Computed values

At the r2SCAN on r2SCAN+rVV10 geometries level, one N2 molecule in amorphous phase of Sc₂O₃ (remark: not checked against measurements; a learned potential made the glass; for the intact gas, which may also react with the glass; in some cells a lower path may be missing, or the gas is partly an ion, which semilocal DFT favours, or one of the path's saddles is unconfirmed, so the barrier may be too low) shows a median activation energy of permeability for 5 model cells (peak of the lowest-barrier path across the glass, gas-phase reference) of 4.49 eV and a median of E_TS − E_min for diffusion over 5 cells (TS: highest point of the easiest path through the glass, min: lowest-energy site) of 2.86 eV.

At the r2SCAN+rVV10 level, one triplet O2 molecule in amorphous phase of HfO₂ (remark: not checked against measurements; a learned potential made the glass; the search can miss sites where the gas takes an electron or reacts; for the intact gas, which may also react with the glass; may be too low, as a cell with no path isn't counted; in some cells the gas only turns or shifts at the saddle, or the gas is partly an ion, which semilocal DFT favours, or some of the gas's spin passes to the glass, or a lower path may be missing, or the top is approximate, as no saddle converged) shows a median activation energy of permeability for 4 model cells (peak of the lowest-barrier path across the glass, gas-phase reference) of 3.48 eV, an activation energy for permeation with ZPE correction (peak of the most favourable route through the glass, measured from the free gas, median across 4 cells) of 3.53 eV, a median of E_TS − E_min for diffusion over 4 cells (TS: highest point of the easiest path through the glass, min: lowest-energy site) of 2.48 eV and a diffusion barrier including zero-point energy, from the lowest-energy site to the top of the easiest path through the glass (median over 4 cells) of 2.48 eV.

At the r2SCAN+rVV10 level, one NH3 molecule in amorphous phase of TiSi₂O₆ (at one cell's bottleneck, in a ring of 5 Ti, 7 Si and 12 O atoms, centred 1.95 Å from the nearest atom of the undisturbed glass, closest contact H to O 2.20 Å) (remark: not checked against measurements; a learned potential made the glass; a lower path may be missing) shows an E_a for permeation (highest transition state on the easiest route through the glass vs. the free gas) of 0.03 eV, an energy barrier for diffusion along the easiest path through the glass (highest point minus lowest-energy site) of 1.29 eV and a ΔZPE (permeation barrier) of 0.10 eV.

At the rev-vdW-DF2 on r2SCAN+rVV10 geometries level, one H2 molecule in amorphous phase of Hf₂Si₂O₅N₂ (at one cell's bottleneck, in a ring of 3 Hf, 2 Si, 2 N and 3 O atoms, centred 1.61 Å from the nearest atom of the undisturbed glass, closest contact H to O 1.75 Å) (remark: not checked against measurements; a learned potential made the glass) shows an E_a for permeation (highest transition state on the easiest route through the glass vs. the free gas) of 1.08 eV and an energy barrier for diffusion along the easiest path through the glass (highest point minus lowest-energy site) of 1.10 eV.

According to r2SCAN+rVV10, one Xe atom in amorphous SiO₂ structure of typical density obtained via bond-switching moves (at one cell's bottleneck, in a ring of 7 Si and 7 O atoms, centred 2.19 Å from the nearest atom of the undisturbed glass, closest contact Xe to O 2.77 Å) (remark: not checked against measurements; the glass is a bond-switching model) has an E_a for permeation (highest transition state on the easiest route through the glass vs. the free gas) of 3.22 eV, an energy barrier for diffusion along the easiest path through the glass (highest point minus lowest-energy site) of 3.57 eV and a ΔZPE (permeation barrier) of 0.02 eV.

According to r2SCAN on r2SCAN+rVV10 geometries, one N2 molecule in amorphous phase of GeSe₂ (diffusion bottleneck in a single cell, its center 2.4 Å from the closest atom of the guest-free glass, closest contact d(N–Se) = 2.90 Å) (remark: not checked against measurements; a learned potential made the glass; the top is approximate, as no saddle converged) has an E_a for permeation (highest transition state on the easiest route through the glass vs. the free gas) of 1.13 eV.

At the PBE0-D3(BJ) on r2SCAN+rVV10 geometries level, one He atom in amorphous phase of Y₂O₃ (at one cell's bottleneck, in a ring of 4 Y and 4 O atoms, centred 2.01 Å from the nearest atom of the undisturbed glass, closest contact He to O 2.20 Å) (remark: not checked against measurements; a learned potential made the glass) shows an E_a for permeation (highest transition state on the easiest route through the glass vs. the free gas) of 0.58 eV and an energy barrier for diffusion along the easiest path through the glass (highest point minus lowest-energy site) of 0.44 eV.

At the r2SCAN+rVV10 level, one triplet O2 molecule in amorphous HfAl2O5 (at one cell's bottleneck, in a ring of 6 Al, 1 Hf and 7 O atoms, centred 1.85 Å from the nearest atom of the undisturbed glass, closest contact O to O 2.13 Å) (remark: not checked against measurements; a learned potential made the glass; bonds of the glass change; the search can miss sites where the gas takes an electron or reacts; for the intact gas, which may also react with the glass; the gas is partly an ion, which semilocal DFT favours; some of the gas's spin passes to the glass; one of the path's saddles is unconfirmed, so the barrier may be too low; a lower path may be missing) shows an E_a for permeation (highest transition state on the easiest route through the glass vs. the free gas) of 4.64 eV, an energy barrier for diffusion along the easiest path through the glass (highest point minus lowest-energy site) of 3.12 eV and a ΔZPE (permeation barrier) of 0.05 eV.

According to rev-vdW-DF2 on r2SCAN+rVV10 geometries, one triplet O2 molecule in SiOₓ glass (x = 1.75, simulated as Si₄₀O₇₀) (at one cell's bottleneck, in a ring of 7 Si and 6 O atoms, centred 2.34 Å from the nearest atom of the undisturbed glass, closest contact O to O 2.63 Å) (remark: not checked against measurements; the glass is a bond-switching model; the search can miss sites where the gas takes an electron or reacts) has an E_a for permeation (highest transition state on the easiest route through the glass vs. the free gas) of 0.34 eV and an energy barrier for diffusion along the easiest path through the glass (highest point minus lowest-energy site) of 0.57 eV.

At the r2SCAN+rVV10 level, one CO2 molecule in amorphous GeS2 (at one cell's bottleneck, centred 2.53 Å from the nearest atom of the undisturbed glass, closest contact O to S 2.82 Å) (remark: not checked against measurements; a learned potential made the glass) shows an E_a for permeation (highest transition state on the easiest route through the glass vs. the free gas) of 0.27 eV, an energy barrier for diffusion along the easiest path through the glass (highest point minus lowest-energy site) of 0.72 eV and a ΔZPE (permeation barrier) of 0.03 eV.

At the r2SCAN on r2SCAN+rVV10 geometries level, one triplet O2 molecule in amorphous Nb2O5 (at one cell's bottleneck, in a ring of 6 Nb and 6 O atoms, centred 2.33 Å from the nearest atom of the undisturbed glass, closest contact O to O 2.57 Å) (remark: not checked against measurements; a learned potential made the glass; bonds of the glass change; the search can miss sites where the gas takes an electron or reacts) shows an E_a for permeation (highest transition state on the easiest route through the glass vs. the free gas) of 0.65 eV and an energy barrier for diffusion along the easiest path through the glass (highest point minus lowest-energy site) of 0.81 eV.

At the rev-vdW-DF2 on r2SCAN+rVV10 geometries level, one Kr atom in amorphous phase of Ta₂O₅ (remark: not checked against measurements; a learned potential made the glass; in some cells one of the path's saddles is unconfirmed, so the barrier may be too low, or the energy may include a settling of the glass) shows a median activation energy of permeability for 5 model cells (peak of the lowest-barrier path across the glass, gas-phase reference) of 3.82 eV and a median of E_TS − E_min for diffusion over 5 cells (TS: highest point of the easiest path through the glass, min: lowest-energy site) of 3.29 eV.